First-principles data

- Bi₃Se₄ [#166], S-on-Se substitution (S(Se)) (6-fold site), 1/16 substitution: rVV10 ΔE_sub -0.2 eV